First-principles data

Li8HfO6 (R-3); GGA-PBE (remark: doubtful: it includes the strain energy of another functional's geometry); energy of formation: -2.19 eV/atom
Ruddlesden-Popper Sr2NdMn2O7; PBE+U; energy of formation: -2.81 eV/atom